HfZr3N4 (Pm-3m) (spin-orbit: if heavy) was studied in Eliashberg theory (on r2SCAN's linear response, with PBEsol's spin-orbit correction), where its superconducting temperature by isotropic Eliashberg theory equals 13.2 K, its superconducting temperature by anisotropic Eliashberg theory in r2SCAN, with any correction for spin-orbit coupling equals 13.9 K, its electron-phonon coupling λ equals 0.86, its logarithmic mean energy of the phonons that couple in r2SCAN, with any correction for spin-orbit coupling equals 27.9 meV, its Sommerfeld coefficient γ in r2SCAN, with any correction for spin-orbit coupling equals 11.11 mJ/(mol K²) and its London penetration depth without defects in r2SCAN, with any correction for spin-orbit coupling equals 30 nm.

Na3LaTa4O12 (Im-3, No. 204) was studied in PBEsol, where its net moment equals 0.00 μB/atom.

Within r2SCAN, BaLu2O4 (Pnma) is found to have a bulk modulus of 135 GPa.

CaSc2O4 (Fd-3m, No. 227) was studied in r2SCAN, where its shear modulus equals 52 GPa and its Young's modulus equals 139 GPa.

U8VMo2Tc (Imm2) was studied in r2SCAN+rVV10, where its bulk modulus equals 195 GPa.

A (11-20)-oriented surface of VMo2 (P-3m1, No. 164) was studied in r2SCAN, where its surface energy equals 3.05 J/m2.

Ir2GaGe (Pmn21) was studied in Meep, on r2SCAN+rVV10, where its contrast of the mask's dense lines equals 97.0 % and its mask's difference in best focus between two pitches equals 5.5 nm.

Within r2SCAN+rVV10, SbAsTe2Se (R3m, No. 160) is found to have an energy of formation of -0.11 eV/atom.

CuHf4S8 (F-43m) was studied in r2SCAN+rVV10, where its bulk modulus equals 74 GPa.

Within r2SCAN, the (100) surface of K2Ge2O3 (I213) is found to have an ionization energy of 2.50 eV.

Within Boltzmann equation in PET-OMat, on a structure that the potential relaxed and DFT didn't, Sr3UO6 (R-3) (temperature: 300) is found to have a share of the lattice thermal conductivity that is tunnelling between modes at 300 K by the Boltzmann equation in a learned potential of 6.33 %, a share of the heat-carrying phonons' scattering that is by four-phonon collisions at 300 K by the Boltzmann equation in a learned potential of 3.8 %, a free path beyond which half of the heat is carried at 300 K by the Boltzmann equation in a learned potential of 59.4 nm, a lattice thermal conductivity along a at 300 K by the Boltzmann equation in a learned potential of 4.93 W/(m K), a lattice thermal conductivity along b at 300 K by the Boltzmann equation in a learned potential of 4.93 W/(m K) and a lattice thermal conductivity along c at 300 K by the Boltzmann equation in a learned potential of 4.43 W/(m K).

Within r2SCAN+rVV10, BaAl2Sb2O7 (R32, No. 155) is found to have a net moment of 0.00 μB/atom.